Simulation summary

a-HfO2 (6.7 OH/nm²), reaction O-H* + HfCl4 → O-HfCl3* + HCl at a full inhibitor layer of 1,2-ethanedithiol (bound by ethanedithiol + OH* → C2H5S2* + H2O; 3.3 per nm²), 1.19 nm² supercell, gas pressure 10 Pa
functional: transition-state theory on r²SCAN+rVV10
remark: not checked against measurements; an unconfirmed saddle; one patch of a glass that a learned potential made; with estimated vibrations
base-10 logarithm of the Arrhenius A factor for reaction from the adsorbed precursor state in s⁻¹ at 250 °C: 13.1
log10 k_fwd (k_fwd in s⁻¹, adsorbed reactant) at 250 °C: 1.5

NH2/OH/NH-terminated amorphous Si2N2O (1.7, 3.4 and 3.4 groups/nm², respectively), reaction O-H* + Hf(MeCp)2Me(OMe) → O-Hf(MeCp)2Me* + MeOH (Hf(MeCp)2Me(OMe) = methoxo(methyl)bis(methylcyclopentadienyl)hafnium), 1.18 nm² supercell, gas pressure 10 Pa
functional: transition-state theory on r²SCAN+rVV10
remark: this method missed its lab check on sticking probabilities; its edge-sharing tetrahedra may be unusually reactive; one patch of a glass that a learned potential made; the slab has a lower form
log10(net TOF / s⁻¹) at 150 °C, without competing reactions: 2.1
log10(net TOF / s⁻¹) at 250 °C, without competing reactions: 0.9
log10(net TOF / s⁻¹) at 350 °C, without competing reactions: 0.2
log10(net TOF / s⁻¹) at 450 °C, without competing reactions: -0.4

(0001)-oriented wurtzite ZnO with a hydroxyl-terminated surface carrying 5.6 bridged OH groups/nm², reaction O-H* + HfCp(NMe2)3 → O-Hf(C5H5)(NMe2)2* + HNMe2 (HfCp(NMe2)3 = (cyclopentadienyl)tris(dimethylamido)hafnium), 1.08 nm² supercell, gas pressure 10 Pa
functional: transition-state theory on optB88-vdW//r²SCAN+rVV10
remark: r2SCAN+rVV10 missed its lab check on sticking probabilities; a lower path may exist; a lower, reacted state exists; includes a rearrangement of the surface; other bonds change too; the adsorbed molecule has a nearly broken bond; the polar slab has an unscreened field
log10(net TOF / s⁻¹) at 150 °C, without competing reactions: 4.1
log10(net TOF / s⁻¹) at 250 °C, without competing reactions: 4.1
log10(net TOF / s⁻¹) at 350 °C, without competing reactions: 4.0
log10(net TOF / s⁻¹) at 450 °C, without competing reactions: 4.0

bare Ru(0001) surface, reaction [C4H9S]* + Ru(acac)3 → acac* + [C4H9S]Ru(acac)2 (Ru(acac)3 = tris(acetylacetonato)ruthenium) at a full inhibitor layer of butanethiol (bound by BuSH → C4H9S* + ½ H2; 5.7 per nm²), 1.57 nm² supercell, gas pressure 10 Pa
functional: transition-state theory on r²SCAN+rVV10
remark: not checked against measurements; a surface atom is drawn up, over an unknown barrier; an inhibitor lifts off the surface, over an unknown barrier; from a constrained structure, not a true saddle; includes a rearrangement of the surface; its electronic state is in doubt; the final products' energy is unknown; the top may be a constrained point on the way into the layer; with estimated vibrations
log10(net TOF / s⁻¹) at 150 °C, without competing reactions: -86.4
log10(net TOF / s⁻¹) at 250 °C, without competing reactions: -71.3
log10(net TOF / s⁻¹) at 350 °C, without competing reactions: -61.0

bare W(110) surface, reaction AlMe2(OiPr) → AlC4H10O* + CH3* (AlMe2(OiPr) = isopropoxodimethylaluminium) at a full inhibitor layer of butanethiol (bound by BuSH → C4H9S* + ½ H2; 6.1 per nm²), 1.48 nm² surface unit cell
functional: rev-vdW-DF2//r²SCAN+rVV10
remark: not checked against measurements; the inhibitors move aside, over an unknown barrier; the top may be a constrained point on the way into the layer
energy of the transition state with respect to the separated reactants: 3.34 eV
shift of the transition-state energy by the inhibitor, inhibited less uninhibited surface, each at its best site: 5.90 eV

methylated amorphous SiO2 (a model of SiOCH), with 2.8 Si-CH3 and 1.4 OH per nm², carrying the product of O-H* + Ru(acac)2(CO)2 → O-Ru(acac)(CO)2* + Hacac, H2 adsorbed, 1.45 nm² surface unit cell
functional: optB88-vdW//r²SCAN+rVV10
remark: not checked against measurements; one patch of a glass that a learned potential made; the slab may have a lower form
molecular ΔE_ads (negative for binding): -0.37 eV

bare Co(0001) surface, reaction Hf(NMe2)4 → C8H23HfN4* + H* (by C-H scission; Hf(NMe2)4 = tetrakis(dimethylamido)hafnium) at a full inhibitor layer of butylphosphonic acid (bound by BuPO3H2 → PC4H10O3* + ½ H2; 5.4 per nm²), less one molecule per cell,, 1.47 nm² supercell, gas pressure 10 Pa
functional: transition-state theory on r²SCAN+rVV10
remark: not checked against measurements; from a constrained structure, not a true saddle; with estimated vibrations
base-10 logarithm of the Arrhenius A factor for reaction from the adsorbed precursor state in s⁻¹ at 250 °C: 9.9
log10 k_fwd (k_fwd in s⁻¹, adsorbed reactant) at 250 °C: -27.9

hydroxylated monoclinic ZrO2(-111), with 4.5 bridging OH per nm², reaction Si(nPr)(OMe)3 → Si(nPr)(OMe)2* + OMe* (with one of the surface's OH pulled off it and onto the Si; Si(nPr)(OMe)3 = trimethoxy(propyl)silane), 1.33 nm² cell, gas at 10 Pa
functional: transition-state theory on r²SCAN+rVV10
remark: this method missed its lab check on sticking probabilities; a higher saddle may lie on the way; includes a rearrangement of the surface; with estimated vibrations
base-10 logarithm of the Arrhenius A factor for reaction from the adsorbed precursor state in s⁻¹ at 250 °C: 12.8
log10 k_fwd (k_fwd in s⁻¹, adsorbed reactant) at 250 °C: 6.5

hydroxylated rutile SnO2(110) surface, terminal OH density 4.7 nm⁻² and bridging OH density 4.7 nm⁻², reaction O-H* + Ru(EtCp)2 → O-Ru(EtCp)* + EtCpH (Ru(EtCp)2 = bis(ethylcyclopentadienyl)ruthenium), 1.29 nm² supercell, gas pressure 10 Pa
functional: transition-state theory on r²SCAN+rVV10
remark: this method missed its lab check on sticking probabilities; sensitive to the slab's thickness
log10 of the reactive sticking probability at 250 °C: -16.3

bare Cu(111) surface, tricarbonyl(trimethylenemethane)ruthenium adsorbed on a full inhibitor layer of 1,2,4-triazole (bound by triazole → C2H2N3* + ½ H2; 5.4 per nm²), 1.48 nm² surface unit cell
functional: transition-state theory on optB88-vdW//r²SCAN+rVV10
remark: not checked against measurements; with estimated vibrations
log10 k_des (k_des in s⁻¹) for desorption of the intact molecule at 150 °C: 12.0

amorphous-like RuO2 layer on Ru(0001) with 3.8 surface OH per nm² (modelling Ru's native oxide), reaction MoCl5 → MoCl4* + Cl* at a full inhibitor layer of acetylacetone (enol) (bound by Hacac + OH* → C5H7O2* + H2O; 2.5 per nm²), 1.57 nm² supercell, gas pressure 10 Pa
functional: transition-state theory on rev-vdW-DF2//r²SCAN+rVV10
remark: not checked against measurements; its electronic state is in doubt; one patch of a glass that a learned potential made; the product can fall back, so it assumes a further step that takes 1 s; with estimated vibrations
log10(net TOF / s⁻¹) at 250 °C, without competing reactions: 2.8
log10(net TOF / s⁻¹) at 400 °C, without competing reactions: -0.9
log10(net TOF / s⁻¹) at 550 °C, without competing reactions: -3.4

Si(100)-(2×1), with one NH2 and one H on each dimer, and every NH2 on the same side of the row, bis(cyclopentadienyl)ruthenium adsorbed, 1.18 nm² cell
functional: transition-state theory on ωB97M-V//r²SCAN+rVV10
remark: not checked against measurements
activation energy of non-dissociative desorption at 250 °C (Arrhenius): 0.63 eV
log10 k_des (k_des in s⁻¹) for desorption of the intact molecule at 150 °C: 9.0
log10 k_des (k_des in s⁻¹) for desorption of the intact molecule at 250 °C: 10.4
log10 k_des (k_des in s⁻¹) for desorption of the intact molecule at 350 °C: 11.4
log10 k_des (k_des in s⁻¹) for desorption of the intact molecule at 450 °C: 12.0

bare Mo(110) surface, reaction Si(OH)(OtBu)3 → Si(OtBu)3* + OH* (Si(OH)(OtBu)3 = tris(tert-butoxy)(hydroxy)silane) at a full inhibitor layer of (dimethylamino)trimethylsilane (bound by SiMe3(NMe2) → SiC5H14N* + ½ H2; 2.0 per nm²), less one molecule per cell,, 1.54 nm² supercell, gas pressure 10 Pa
functional: transition-state theory on rev-vdW-DF2//r²SCAN+rVV10
remark: not checked against measurements; from a constrained structure, not a true saddle; the product can fall back, so it assumes a further step that takes 1 s; with estimated vibrations
log10(net TOF / s⁻¹) at 150 °C, without competing reactions: -3.7
log10(net TOF / s⁻¹) at 250 °C, without competing reactions: -6.1
log10(net TOF / s⁻¹) at 350 °C, without competing reactions: -7.8

wurtzite CoO(0001) with 5.7 bridging OH per nm² (a model of cobalt's native oxide), carrying the product of O-H* + RuCpEt(CO)2 → O-RuEt(CO)2* + CpH, H2 adsorbed, 1.40 nm² supercell, gas pressure 10 Pa
functional: transition-state theory on r²SCAN+rVV10
remark: not checked against measurements
log₁₀ of the equilibrium fractional surface coverage of the undissociated molecule at 250 °C, reactions excluded: -7.6

bare (100) face of TiN, reaction [CH3O]* + Ru(tmm)(CO)3 → [CH3O]Ru(tmm)(CO)2* + CO (Ru(tmm)(CO)3 = tricarbonyl(trimethylenemethane)ruthenium) at a full inhibitor layer of trimethoxy(phenyl)silane (bound by SiPh(OMe)3 → SiC8H11O2* + CH3O*; 1.1 per nm²), 1.78 nm² surface unit cell
functional: r²SCAN+rVV10
remark: not checked against measurements
reaction energy before product desorption, relative to the separated reactants: -0.02 eV
net reaction energy with reactants and products at infinite separation: 0.64 eV

bare (110) face of NiAl, tetrakis(dimethylamido)hafnium adsorbed on a full inhibitor layer of butanethiol (bound by BuSH → C4H9S* + ½ H2; 6.5 per nm²), less one molecule per cell,, 0.92 nm² surface unit cell
functional: rev-vdW-DF2//r²SCAN+rVV10
remark: not checked against measurements; the reference layer relaxed to a lower form
molecular ΔE_ads (negative for binding): -0.74 eV

amorphous Si3N4 surface with 4.3 NH2 nm⁻² and 4.3 NH nm⁻², tetrakis(dimethylamido)hafnium adsorbed on a full inhibitor layer of 1,2-ethanedithiol (bound by ethanedithiol + NH2* → C2H5S2* + NH3; 3.4 per nm²), 1.16 nm² supercell, gas pressure 10 Pa
functional: transition-state theory on r²SCAN+rVV10
remark: not checked against measurements; one patch of a glass that a learned potential made; the reference layer relaxed to a lower form; the slab has a lower form; with estimated vibrations
log₁₀ of the equilibrium fractional surface coverage of the undissociated molecule at 250 °C, reactions excluded: -8.3

clean WC(0001) (W-terminated), reaction HfCp(NMe2)3 → Hf(C5H5)(NMe2)2* + NMe2* (HfCp(NMe2)3 = (cyclopentadienyl)tris(dimethylamido)hafnium), 0.88 nm² surface unit cell
functional: r²SCAN+rVV10
remark: crowded by its periodic images
atoms-in-molecules (AIM) charge of the reacting W atom at the transition state: 0.69 e
atoms-in-molecules (AIM) charge of the reacting Hf atom at the transition state: 2.02 e
atoms-in-molecules (AIM) charge of the reacting N atom at the transition state: -1.20 e

amorphous WO3 with 4.1 × 10¹⁴ OH/cm² (model of W native oxide), reaction O-H* + Hf(NMe2)4 → O-Hf(NMe2)3* + HNMe2 (Hf(NMe2)4 = tetrakis(dimethylamido)hafnium) at a full inhibitor layer of 3-hexyne (bound by hexyne + H* → C6H11*; 2.7 per nm²), 1.46 nm² surface unit cell
functional: optB88-vdW//r²SCAN+rVV10
remark: not checked against measurements; a surface atom is drawn up, over an unknown barrier; may be too low, as electrons probably enter the slab's coarsely sampled conduction band; one patch of a glass that a learned potential made
reaction energy before product desorption, relative to the separated reactants: 0.54 eV
net reaction energy with reactants and products at infinite separation: -0.07 eV

pristine cubic TaN(100), distorted, reaction HfCp(NMe2)3 → Hf(C5H5)(NMe2)2* + NMe2* (HfCp(NMe2)3 = (cyclopentadienyl)tris(dimethylamido)hafnium), 1.54 nm² supercell, gas pressure 10 Pa
functional: transition-state theory on rev-vdW-DF2//r²SCAN+rVV10
remark: this method missed its lab check on sticking probabilities; a structure isn't fully relaxed; its electronic state is in doubt; the ideal slab's distortion is peculiar to this cell
log10 kr (reverse reaction, kr in s⁻¹) at 250 °C: 2.4
log10 of the reactive sticking probability at 250 °C: 0.0